Calculated properties

Within DFT-r2SCAN, V2Hf2O7 [C2/m] is found to have a mean distance from the Hf site to its 5 nearest neighbours of 2.013 Å.